ordered AlAs0.75P0.25 (#215)
functional: DFT (PBEsol)
remark: doubtful
mean high-frequency relative permittivity: 9.255
long-wavelength refractive index n∞ averaged over polarisation directions: 3.042

GaN2Y (#156), (0001) in-plane biaxial strain of -2.4%
functional: DFT (r2SCAN)
mean high-frequency relative permittivity: 6.436

GaMgN4ScSn (#6), +3.6% (100) biaxial strain, out-of-plane dimension fixed
functional: DFT (r2SCAN)
mean high-frequency relative permittivity: 6.031

AlInN6Sc4 (#12), +2% uniaxial deformation along [001], cell otherwise fixed
functional: DFT (PBE)
remark: doubtful
mean high-frequency relative permittivity: 9.265
long-wavelength refractive index n∞ averaged over polarisation directions: 3.044

GaN, (11-20) in-plane biaxial strain of +3.6%
functional: DFT (PBEsol)
remark: doubtful
mean high-frequency relative permittivity: 6.327
long-wavelength refractive index n∞ averaged over polarisation directions: 2.515
experiment: unstrained GaN (wurtzite, P63mc): electronic permittivity = 5.4, refractive index = 2.29 (at 1240 nm)

Al2B3N4P (Imm2)
functional: DFT (PBE)
remark: doubtful
mean high-frequency relative permittivity: 6.227
long-wavelength refractive index n∞ averaged over polarisation directions: 2.495

wurtzite BP, (0001) in-plane biaxial strain of +2%
functional: PBEsol+D3(BJ)
mean high-frequency relative permittivity: 9.287
experiment: unstrained BP (F-43m): electronic permittivity = 7.8 (300 K)

Br2Cd3Cl2F2 (#69), +2% [010] uniaxial strain
functional: DFT (r2SCAN)
mean high-frequency relative permittivity: 2.846

Mg2ZnO3 (P-3m1), +2.4% biaxial strain in the (0001) plane
functional: PBE+D3(BJ)
mean high-frequency relative permittivity: 3.734
long-wavelength refractive index n∞ averaged over polarisation directions: 1.932
birefringence n∥ − n⊥ relative to the optic axis: -0.039

ordered Sn0.5Ge0.5O2 (#65), (001) in-plane biaxial strain of -1%
functional: DFT (PBEsol)
remark: doubtful
mean high-frequency relative permittivity: 4.593

orthorhombic perovskite BaO3Ti
functional: DFT (LDA)
mean high-frequency relative permittivity: 6.134
long-wavelength refractive index n∞ averaged over polarisation directions: 2.477
experiment: refractive index = 2.395 (orthorhombic, at 589 nm, least principal value); BaO3Ti (P4mm): electronic permittivity = 5.8 (square of refractive index)

zinc-blende ZnSe (F-43m), +1% uniaxial strain along [111]
functional: DFT (PBEsol)
remark: doubtful
mean high-frequency relative permittivity: 7.456
long-wavelength refractive index n∞ averaged over polarisation directions: 2.731
experiment: unstrained ZnSe (F-43m): refractive index = 2.44 (at 2300 nm); unstrained ZnSe (cubic, F-43m): electronic permittivity = 5.9